Calculated properties

OH-terminated α-cristobalite SiO$_{2}$(101), 4.9 single SiOH/nm², reaction O-Hf(MeCp)2(OMe)* + H2O + H2O → O-Hf(MeCp)2(OH)* + MeOH + H2O (co-reactant's ligand exchange; following O-H* + Hf(MeCp)2Me(OMe) → O-Hf(MeCp)2(OMe)* + CH4; the grafted Hf is bonded to one O of the surface), 1.63 nm² cell / ωB97M-V//r2SCAN+rVV10 (remark: not checked against measurements) / coadsorption energy of the two molecules prior to reaction (negative when bound) -1.14 eV / energy change on going from the separated reactants to the separated products 0.36 eV / reaction energy at the most stable site found, from separated reactants to separated products -0.03 eV / E(adsorbed products) − E(separated reactants), before desorption -0.45 eV / combined desorption energy of both gas-phase products 0.81 eV